Computed values

## diamond cubic silicon in Fd-3m, no. 227, Fe_{i}-Al_{Si} associate, charge +1, spin 2, about Cs symmetry, nucleus: Fe with 1 Al at 2.45 Å and 9 Si at 2.47 to 2.90 Å, part of the defect and with the most spin
DFT-HSE06 results
remark: transition-metal guests' couplings missed their lab check; the orbital term is left out, and may be large
isotropic hyperfine constant a of iron-57: -13.0 MHz
anisotropic ⁵⁷Fe hyperfine coupling constant b (A∥ = a + 2b): -3.36 MHz